| Compound | Symmetry | Theory | Elastic Debye temperature [K] |
|---|---|---|---|
| Rb2TeO4 | I4/mmm, tetragonal | HSE06 | 344.8 |
| Ti2MoAl5 | Pmmm, orthorhombic | PBEsol | 540.6 |